First-principles data

Sr6Rh2Sn (Immm) | DFT-r2SCAN | net spin moment with SOC: 1.34 μB per formula unit
Pd6InO8 (Fm-3m) | DFT-r2SCAN | ⟨q_Bader⟩(Pd): 0.96 e | ⟨q_Bader⟩(In): 1.97 e | ⟨q_Bader⟩(O): -0.97 e
Na3U3NpN8 (R-3m) | DFT-r2SCAN | electron effective mass m*: 7.60 mₑ
La5Ni2In4 (Pbam) | DFT-r2SCAN | μ_0M_s: 0.014 T | spin polarization ratio at the Fermi level: 7 %
LaRhPtP (P4/nmm) | DFT-r2SCAN | V/N: 19.2 A^3/atom
RbHgPuS3 (Cmcm) | r2SCAN+rVV10 | hole effective density of states (Nv) at 300 K: 9.2e+19 per cm³ | energy separation to the next valence band of the same spin: 0.00 eV | separation of the valence-band edges of the two spin channels: 1.59 eV
Mo5Mn (Cmmm) | DFT-r2SCAN | ΔHf: 0.07 eV atom⁻¹
CsSc(HPO4)2 (P2_1/c) | DFT-r2SCAN | ΔE(VB1–VB2): 0.00 eV